Calculated properties

crystal & space group & method & calculated direct gap Eg,dir [eV] \\
\hline
YGaSe3 & No. 62 & SCAN0 & 2.189 \\